Computed values

AlAs(001) covered by TiGe2 by r2SCAN -> specific interfacial energy 1.03 J m⁻²
Sr on Si(111) by r2SCAN -> specific interfacial energy -0.752 J m⁻²
SnO2(100) (P42/mnm) covered by CoSi(100) (P213) by r2SCAN+rVV10 -> closest atomic contact across the interface 1.66 Å, interface dipole -1.60 eV
Fm-3m Ca(111) on I4/mmm Ba2HfS4(001), fit 2 by r2SCAN+rVV10 -> closest atomic contact across the interface 2.82 Å, interface dipole 0.919 eV
Ni(111) (Fm-3m)/KTbS2(0001) (R-3m) interface by r2SCAN+rVV10 with HSE06 band edges (remark: this method failed a lab check: a barrier's change between two metals on one substrate; 4f levels left out) -> Schottky barrier height for electrons 2.90 eV, Schottky barrier height for holes 0.243 eV
F-43m BP(110) on P3121 Se(10-10) by r2SCAN+rVV10 -> separation work 1.16 J m⁻², closest atomic contact across the interface 2.06 Å, interface dipole 0.132 eV
GeSe(001) (Pnma)/CaMg2As2(0001) (P-3m1) heterostructure by r2SCAN+rVV10 with HSE06 band edges -> valence-band edge of GeSe above that of CaMg2As2 0.0185 eV, conduction-band edge of GeSe above that of CaMg2As2 -0.492 eV
ZnGeAs2(101) (I-42d) covered by PtCoO2(01-12) (R-3m) by r2SCAN+rVV10 -> closest atomic contact across the interface 1.93 Å, interface dipole 0.349 eV
Sb2Te(0001) (P-3m1) covered by Al(111) (Fm-3m) by r2SCAN+rVV10 -> separation work 0.677 J m⁻², closest atomic contact across the interface 2.78 Å, work function of Al minus that of Sb2Te -0.228 eV
interface of LaAlxIn1−xO3 (x = 0.5) with SrxPb1−xTiO3 (x = 0.5) on a (001) LaAl0.5In0.5O3 substrate by a dielectric-dependent hybrid+SOC (remark: this method failed a lab check: barrier for electrons) -> conduction-band edge of Sr0.5Pb0.5TiO3 above that of LaAl0.5In0.5O3 -2.60 eV
AlCd/a-Al2O3 by r2SCAN (remark: a learned potential made the glass; this method failed a lab check: effective work function on HfO₂) -> effective workfunction Φ_eff 3.68 eV
Fd-3m Ge(110) on Fm-3m ThO2(110), fit 2 by r2SCAN+rVV10 -> separation work 1.22 J m⁻², closest atomic contact across the interface 1.95 Å, interface dipole 3.18 eV